Simulation summary

AgAuS in P21/m | r2SCAN+rVV10 | K0: 42 GPa